We ran HSE06 with r²SCAN's spin-orbit shift on a SnSe/SnSe$_2$ heterobilayer (remark: unreliable, as it has next to no gap) and found that its theoretical lower sheet's gap is 1.452 eV and its theoretical upper sheet's gap is 1.510 eV.
We ran r²SCAN+rVV10 with HSE06 band edges on Pm-3m ScF3(110) on I-42d MgGeAs2(110) and found that its valence offset (film less substrate) is -5.56 eV and its conduction offset (film less substrate) is 1.72 eV.